[r²SCAN] L10 FePd (P4/mmm): CIELAB a* − b* = -2.5
[r²SCAN] rhodium zirconium silicide Rh2ZrSi (Cmcm): CIELAB a* − b* = -3.4
[r²SCAN] vanadium iron arsenide VFeAs2 (Pmc21): CIELAB a* − b* = -6.0
[r²SCAN] scandium hafnium germanide Sc2Hf3Ge4 (P21/c): CIELAB a* − b* = -4.4
[r²SCAN] Sr2PtZn3 intermetallic (Cm): CIELAB a* − b* = -7.3
[r²SCAN] CrV2Te4 (Cm): CIELAB a* − b* = 2.4
[r²SCAN] Fe5Ni3 intermetallic (P4/mmm): CIELAB a* − b* = -0.4
[r²SCAN] MgZrGa2 intermetallic (P4/mmm): CIELAB a* − b* = 3.7
[r2SCAN+rVV10] Sc2InS (R-3m): CIELAB a* − b* = -10.9
[r²SCAN] B2 CoTi: CIELAB a* − b* = 7.4
[r²SCAN] zirconium niobium carbide Zr3NbC4 (Cmmm): CIELAB a* − b* = -0.3
[r2SCAN+rVV10] yttrium zinc telluride Y4ZnTe3 (Cmmm): CIELAB a* − b* = 3.5
[PBEsol] GeS2Sc3 (Immm), wavelength: 633, thickness: 10: CIELAB a* − b* = -3.2
[r²SCAN] zirconium aluminum nitride Zr3AlN (Cmcm): CIELAB a* − b* = -4.2
[PBEsol] Mg3Pd4Bi (R-3m), wavelength: 633, thickness: 10: CIELAB a* − b* = 0.0
[r²SCAN] Hf2Ga intermetallic (I4/mcm): CIELAB a* − b* = 10.5
[r²SCAN] scandium nickel carbide Sc2Ni6C (P4/mmm): CIELAB a* − b* = -6.9
[r2SCAN+rVV10] Ti3Sn (Pm-3m): CIELAB a* − b* = -6.4
[r²SCAN] ZrNbN2 (R-3m): CIELAB a* − b* = -4.9
[r²SCAN] murchisite (Cr5S6): CIELAB a* − b* = -0.7